ωB97X-D3(BJ) predicts that gaseous Si(OMe)3(dmp) (name: (3-dimethylaminopropyl)trimethoxysilane) has a shortest Si-O distance (center to ligand) of 1.640 Å, a longest Si-O distance (center to ligand) of 1.662 Å, a Si-C distance (center to ligand) of 1.862 Å, a Si-N distance of 2.895 Å, a C-Si-N angle of 74 degrees and a smallest C-Si-O angle of 107 degrees.